First-principles data

Q: What does HSE06-D3(BJ)//r²SCAN+rVV10 give for the reaction Si-H* + La(iPrCp)3 → Si-La(iPrCp)2* + iPrCpH (ligand exchange on a hydrogen-ended surface) on (2×1) dimer reconstruction of silicon (100) bearing one chemisorbed hydrogen atom on each dimer atom (1.18 nm² cell) (remark: crowded by its periodic images; its k-points omit Γ, so the gap may be too wide)?
A: The calculated gap of the thin slab with its surface states (at the transition state) is 2.10 eV.

Q: What does HSE06-D3(BJ)//r²SCAN+rVV10 give for the reaction Al-N-H* + SiH2Cl2 → Al-N-SiH2Cl* + HCl (next cycle's ligand exchange; following N-H* + AlMe3 → N-AlMe2* + CH4 and then N-AlMe2* + NH3 → N-AlMe(NH2)* + CH4 and then N-AlMe(NH2)* + NH3 → N-Al(NH2)2* + CH4; the grafted Al is bonded to one N and two NH2 of the surface) on β-Si₃N₄(0001) slab with 6.0 NH₂ and 6.0 NH surface sites per nm² (1.50 nm² cell)?
A: The calculated gap of the thin slab with its surface states (before the step) is 4.17 eV, the highest occupied level of the slab (before the step, relative to vacuum) is -5.02 eV, the lowest unoccupied level of the slab (before the step, relative to vacuum) is -0.85 eV, the calculated gap of the thin slab with its surface states (at the transition state) is 4.83 eV, the calculated gap of the thin slab with its surface states (after the step, with any gaseous product gone) is 4.40 eV and the highest occupied level of the slab (after the step, with any gaseous product gone, relative to vacuum) is -5.57 eV.

Q: What does r²SCAN+rVV10 give for the reaction O-Sn(tBu)(NMe2)2* + NH3 → O-Sn(tBu)(NH2)(NMe2)* + HNMe2 (co-reactant's ligand exchange; following O-H* + Sn(tBu)(NMe2)3 → O-Sn(tBu)(NMe2)2* + HNMe2; the grafted Sn is bonded to one O of the surface) on SiO₂(101) (α-cristobalite, 4.9 single silanols/nm²) (1.63 nm² cell)?
A: The calculated gap of the thin slab with its surface states (before the step) is 3.95 eV, the calculated gap of the thin slab with its surface states (at the transition state) is 3.75 eV and the calculated gap of the thin slab with its surface states (after the step, with any gaseous product gone) is 4.21 eV.